AlTi₂N (P6₃/mmc, hexagonal) / PBEsol / length of lattice vector a: 2.965 Å / c-axis lattice parameter: 13.53 Å / ρ_calc: 4.408 g/cc / mean NN distance: 2.250 Å / minimum first-shell coordination distance d_min of Al: 2.814 Å / distance from aluminum to the furthest atom in its first coordination sphere: 2.965 Å; vs expt.: a = 2.989, c = 13.614 Å (H phase, 298 K), density 4.31 g/cm³ (ceramic)